Computed values

Task: estimate the DFT-PBEsol result for a neutral Zn vacancy defect (Vac_Zn) (site 1 of 2) in Zn2GaAl3O8 (space group P1, triclinic) (28-atom supercell, elemental reference states).
Answer: formation energy 5.76 eV

Task: estimate the DFT-PBE result for a neutral interstitial H atom (H_i) in Mg4HfTiO8 (space group C2/m, monoclinic) (28-atom supercell, elemental reference states) (remark: doubtful: it includes the strain energy of another functional's geometry).
Answer: formation energy 1.19 eV

Task: estimate the PET-MAD-S 1.6 (machine-learned potential) result for a neutral Zr-on-Hf antisite defect (Zr_Hf) in HfZr3C4 (space group Pm-3m, cubic) (32-atom supercell, elemental reference states).
Answer: formation energy 0.14 eV

Q: What does DFT (r2SCAN) give for a neutral Sn self-interstitial (Sn_i) in α-PbO2-type SnO2 (in the oxygen-rich limit, using a cell of 48 atoms) (remark: doubtful)?
A: The formation energy is 13.25 eV.